{"compound": "Ir(hfac)(CO)* dissociation to Ir(CO)* + hfac* on the (100) facet of iridium", "system": "hfac: hexafluoroacetylacetonate", "method": "RPBE//rev-vdW-DF2", "remark": "this method puts whole depositions too far uphill; a bond is so stretched that an adsorbate may be little more than its pieces", "ΔE_rxn (species adsorbed separately) [eV]": -0.22}
{"compound": "CH3CH2I* → CH3CHI* + H* on Rh(111) with 2.5 Me-amd per nm²", "system": "1.57 nm² cell, Me-amd: N,N'-dimethylacetamidinate", "method": "r2SCAN+rVV10//rev-vdW-DF2", "remark": "not checked against measurements; the slab's lower magnetic state isn't used", "ΔE_rxn (species adsorbed separately) [eV]": 0.31}
{"compound": "the reaction N(CH3)3* → CH3N(CH2)CH3* + H* on Al/Cu-terminated θ-CuAl2(101)", "method": "RPBE//rev-vdW-DF2", "remark": "not checked against measurements", "ΔE_rxn (species adsorbed separately) [eV]": 0.53}
{"compound": "a-SiO2, surface OH number density = 4.1 per nm²", "system": "etch step (*O)2SiF(OH) + HF(g) + NH3(g) → (*O)2SiF2 + H2O(g) + NH3(g) (HF replacing OH, with NH3 as the proton's relay), one Si at the site coordinated before the step to F at 1.59 Å and O at 1.59, 1.61 and 1.63 Å, 1.45 nm² simulation cell", "method": "HSE06-D3(BJ)//r2SCAN+rVV10", "remark": "not checked against measurements; one patch of a glass that a learned potential made; one site of one small amorphous model; the reference surface relaxed to a lower form; the surface is metastable, as it has a lower form", "reaction energy at infinite separation of both reactants and products [eV]": -0.16}
{"compound": "the reaction Si3H8* → SiH3SiH2* + SiH3* on Si-terminated NbSi2(10-12) precovered with 13.7 Si per nm²", "system": "1.53 nm² cell", "method": "RPBE//rev-vdW-DF2", "remark": "not checked against measurements; the layer has a lower arrangement that the search missed", "ΔE_rxn (species adsorbed separately) [eV]": -1.12}
{"compound": "surface step AlH(dmap)* → AlH* + dmap* on the Ni(111) surface", "system": "dmap: 1-dimethylamino-2-propoxide", "method": "r2SCAN+rVV10//rev-vdW-DF2", "remark": "this method puts whole depositions too far uphill", "ΔE_rxn (species adsorbed separately) [eV]": -0.30}
{"compound": "hydrogen-terminated silicon (110) with one Si-H bond per top-layer atom", "system": "etch step (*Si)(*SiH)2Si• + HF(g) → (*Si)(*SiH)2SiF + H(g) (the dangling bond taking F from HF), supercell cross-section 1.25 nm²", "method": "r2SCAN+rVV10", "remark": "not checked against measurements", "energy of reaction for infinitely separated reactants and products [eV]": 0.15}
{"compound": "reaction ZrCp2Cl2* + Al(N(CH3)2)2* → ZrCp2Cl* + Al(N(CH3)2)2Cl* on Al-terminated D023-ZrAl3(110)", "method": "RPBE//rev-vdW-DF2", "remark": "this method puts whole depositions too far uphill", "ΔE_rxn (species adsorbed separately) [eV]": -0.20}
{"compound": "SiBrCH3* → CH3* + SiBr* on the Mo/Si-terminated tetragonal MoSi2(110) surface", "method": "r2SCAN+rVV10//rev-vdW-DF2", "remark": "not checked against measurements", "ΔE_rxn (species adsorbed separately) [eV]": 0.35}
{"compound": "Si0.5Ge0.5(100)(2×1) with two Cl per dimer (one on each atom)", "system": "etch step (*Si)GeCl3 → *SiCl + GeCl2(g) (GeCl2 leaving; once the site has reacted with 2 Cl2), at the Ge that starts bonded to Cl at 2.18, Cl at 2.18, Cl at 2.20, Cl at 2.77 and Si at 2.53 Å, whose 2.18 Å bond breaks, whose 2.53 Å bond breaks, 1.22 nm² cell", "method": "r2SCAN+rVV10", "remark": "this method missed its lab check on desorption; includes the strain of a crowded layer; may include the relief of strain in an etched pit; one random arrangement of the alloy; other bonds change too", "ΔE_r (final state: separated products) [eV]": -0.42, "energy required to desorb the volatile reaction product [eV]": 0.14}
{"compound": "breakdown of HCOOH* into HCO* and OH* on an Ru(0001) surface carrying a preadsorbed F layer of 11.8 atoms per nm²", "system": "cell cross-section 1.02 nm^2", "method": "RPBE//rev-vdW-DF2", "remark": "not checked against measurements", "ΔE_rxn (species adsorbed separately) [eV]": 2.34}
{"compound": "reaction Pt(CH3)3(Cp)* → Pt(cyclo[CCHCHCHCH])(CH3)3* + H* on Pt(111)", "method": "RPBE//rev-vdW-DF2", "remark": "this method puts whole depositions too far uphill; an adsorbate's ring lies on the surface, and has nearly left its metal; a pose with a barely broken bond is lower", "ΔE_rxn (species adsorbed separately) [eV]": -0.66}
{"compound": "SiI2N(C(CH3)(NCH(CH3)2))(CH(CH3)2)(a) → iPr-amd(a) + SiI2(a) over NiSi(010) (Ni/Si-terminated, axes b < a < c)", "system": "iPr-amd: N,N'-diisopropylacetamidinate", "method": "rev-vdW-DF2", "remark": "not checked against measurements", "ΔE_rxn (species adsorbed separately) [eV]": -1.20}
{"compound": "breakdown of Mo(CO)2* into Mo(CO)* and CO* on an Mo(110) surface carrying a preadsorbed C layer of 11.6 atoms per nm²", "system": "cell cross-section 1.12 nm^2", "method": "r2SCAN+rVV10//rev-vdW-DF2", "remark": "this method puts whole depositions too far uphill; the surface itself rearranges; the layer rearranges into a lower form than its reference; the layer has a lower arrangement that the search missed; the search may have missed a lower arrangement of the layer; may include a further rebuilding of the surface", "ΔE_rxn (species adsorbed separately) [eV]": 0.41}
{"compound": "Ta(110) + 0.8 Br nm⁻² (terrace)", "system": "etch step *TaBr + *Br → TaBr2(g) (the Ta is an adatom, and takes Br from the terrace), 1.23 nm^2 surface supercell", "method": "r2SCAN+rVV10", "remark": "not checked against measurements; the open-shell product is less sure", "net reaction energy after product desorption [eV]": 6.53, "desorption energy of the gaseous reaction product [eV]": 6.19}
{"compound": "GaN(0001) at θ(Cl) = 0.75 ML with respect to top-layer Ga", "system": "etch step *GaCl + *N + HF(g) + H2O(g) → *GaCl-F + *N-H + H2O(g), where F is shared with Ga and Ga (HF splitting its H-F bond over GaCl and N, with H2O as the proton's relay), starting geometry around one N atom: N-Ga bonds of 1.93, 1.94, 1.95 and 1.98 Å, in a cell of 1.05 nm²", "method": "HSE06-D3(BJ)//r2SCAN+rVV10", "remark": "not checked against measurements; other bonds change too; the polar slab has an unscreened field; the product isn't quite the equation's", "reaction energy at infinite separation of both reactants and products [eV]": 0.71, "E(adsorbed products) − E(separated reactants) [eV]": -0.21, "desorption energy of the gaseous reaction product [eV]": 0.92}
{"compound": "the reaction Al(acac)Cl2* → AlCl2* + acac* on Al-terminated NiAl(100)", "system": "acac: acetylacetonate", "method": "rev-vdW-DF2", "remark": "this method puts whole depositions too far uphill; an adsorbate has partly split", "ΔE_rxn (species adsorbed separately) [eV]": 0.47}